PET-OMat-S (machine-learned potential) predicts that InN (space group P$\bar{6}$m2) has a formation energy per atom of 0.58 eV atom⁻¹. When InN (P63mc) is measured, the formation enthalpy is -4.2 kcal/mol (298 K). MACE-MPA-0 (machine-learned potential) gives PtCd2In (space group P4/mmm) an elastic stiffness c44 of 8.31 GPa, a Voigt-Reuss-Hill Poisson ratio ν$_{VRH}$ of 0.434, a longitudinal sound velocity v$_{l}$ (polycrystalline) of 3.026 km/s, a transverse wave speed c$_{T}$ in a polycrystalline solid of 1.036 km/s and a θ$_{D}$^el of 129.8 K. r2SCAN gives ordered In$_{2}$S$_{0.5}$Se$_{2.5}$ (space group C2/m) a mass density of 5.730 g/cc, an average nearest-neighbor distance of 2.683 angstrom, a lattice parameter along the a axis of 17.00 angstrom, a lattice parameter b of 3.931 angstrom, a c lattice constant of 8.006 angstrom and a lattice angle β of the conventional cell of 106.2 degrees. r2SCAN+rVV10 predicts that ZrTiNbPd (space group Cmm2) has a mean atomic volume of 17.7 Å3/atom.